We ran HSE on a La-on-Si substitution (La$_{Si}$) in 4H-silicon carbide in P6$_{3}$mc, no. 186 (4H polytype, quasicubic silicon site, -1 charge state) (remark: from a small supercell, whose images affect the defect strongly) and found that its minimum principal value of the onsite force-constant tensor Φ$_{ii}$ of the lanthanum atom is 20.1 eV/Å², its intermediate principal on-site spring constant k$_{mid}$ of lanthanum is 20.1 eV/Å² and its largest eigenvalue of the on-site force-constant matrix of La is 21.0 eV/Å².
We ran HSE on a La-on-Al substitution (La$_{Al}$) in aluminum nitride (AlN) (charge-neutral) (remark: from a small supercell, whose images affect the defect strongly) and found that its minimum principal value of the onsite force-constant tensor Φ$_{ii}$ of the lanthanum atom is 20.3 eV/Å², its intermediate principal on-site spring constant k$_{mid}$ of lanthanum is 20.5 eV/Å² and its largest eigenvalue of the on-site force-constant matrix of La is 20.5 eV/Å².
When a La-on-Zn substitution (La$_{Zn}$) in zinc oxide (ZnO) (charge state +1) is calculated with GGA-PBEsol, the minimum principal value of the onsite force-constant tensor Φ$_{ii}$ of the lanthanum atom is 13.2 eV/Å², the intermediate principal on-site spring constant k$_{mid}$ of lanthanum is 15.6 eV/Å² and the largest eigenvalue of the on-site force-constant matrix of La is 15.6 eV/Å².
We ran r²SCAN on a La-on-B substitution (La$_{B}$) in c-boron nitride (charge-neutral) and found that its on-site IFC of La (isotropic) is 38.7 eV/Å².